First-principles data

* Ba4SrIn6 [P-6m2], neutral N interstitial, 33-atom cell: r2SCAN+rVV10 density of states within about 0.4 eV of the Fermi level 0.596 states/eV per atom